First-principles data

Task: estimate the LAK result for WHfO4 [P-4m2] (in the HfZrO4 lattice).
Answer: density of states within about 0.2 eV of the Fermi level 0.664 states/eV per atom

Task: estimate the PBE+D3(BJ) result for WNbS3Se [P3m1] ([11-20] axis strained uniaxially by +2%).
Answer: density of states within about 0.2 eV of the Fermi level 0.456 states/eV per atom, energy relative to the unstrained cell 4.059 meV/atom and uniaxial stress, positive in tension 3.396 GPa

Task: estimate the SCAN result for ScYTi2O6 [P3m1] (P = 6 GPa).
Answer: density of states within about 0.2 eV of the Fermi level 0.370 states/eV per atom, spin polarisation near the Fermi level 99.99 % and largest spin moment on one atom 0.945 μB

Task: estimate the DFT (PBEsol) result for TiS [P63/mmc].
Answer: density of states within about 0.2 eV of the Fermi level 0.605 states/eV per atom and mean Fermi velocity 2.704 10⁵ m/s

Task: estimate the DFT (r2SCAN) result for MoWGeSi3 [P4mm] (biaxially strained by -2% in the (001) plane).
Answer: density of states within about 0.2 eV of the Fermi level 0.101 states/eV per atom, energy relative to the unstrained cell 17.93 meV/atom and mean in-plane stress, positive in tension -10.66 GPa

Task: estimate the DFT (PBE) result for NbZrCN [P4/mmm] (ε_biax = +3.6% in the (001) plane, all other strains zero).
Answer: density of states within about 0.2 eV of the Fermi level 0.386 states/eV per atom and mean Fermi velocity 7.488 10⁵ m/s

Task: estimate the DFT (PBEsol) result for a nanosheet of HfSeTe.
Answer: density of states within about 0.2 eV of the Fermi level 0.243 states/eV per atom

Task: estimate the DFT (r2SCAN) result for Al2NiRu [P4/mmm] (ε = -1.5% along [100], all other strain components zero).
Answer: density of states within about 0.2 eV of the Fermi level 0.330 states/eV per atom and mean Fermi velocity 5.578 10⁵ m/s

Q: What does DFT (PBEsol) give for IrLaSi3 [I4mm] (ε_biax = -2.25% in the (110) plane, all other strains zero)?
A: The density of states within about 0.2 eV of the Fermi level is 0.321 states/eV per atom, the energy relative to the unstrained cell is 19.04 meV/atom and the mean in-plane stress, positive in tension is -7.987 GPa.

Task: estimate the rev-vdW-DF2 result for dhcp gold.
Answer: density of states within about 0.2 eV of the Fermi level 0.287 states/eV per atom and mean Fermi velocity 13.25 10⁵ m/s

Task: estimate the rSCAN result for PdMoTe4 [P2/m].
Answer: density of states within about 0.2 eV of the Fermi level 0.695 states/eV per atom

Q: What does r²SCAN+D4 give for indium(III) antimonide [Immm] (biaxially strained by -0.5% in the (100) plane)?
A: The density of states within about 0.2 eV of the Fermi level is 0.367 states/eV per atom and the mean Fermi velocity is 13.42 10⁵ m/s.

Task: estimate the WC result for ZnCNi3 [Pm-3m].
Answer: density of states within about 0.2 eV of the Fermi level 0.849 states/eV per atom

Q: What does WC give for Co3Ti3GeSi2 [P-62m]?
A: The density of states within about 0.2 eV of the Fermi level is 0.777 states/eV per atom.

Task: estimate the DFT (PBEsol) result for VTiO4 [I-4m2] (P = 8 GPa).
Answer: density of states within about 0.2 eV of the Fermi level 0.463 states/eV per atom, spin polarisation near the Fermi level 83.92 % and largest spin moment on one atom 0.635 μB

Q: What does DFT (PBEsol) give for a sheet of TiVTe4?
A: The density of states within about 0.2 eV of the Fermi level is 0.602 states/eV per atom, the spin polarisation near the Fermi level is 28.71 % and the largest spin moment on one atom is 1.121 μB.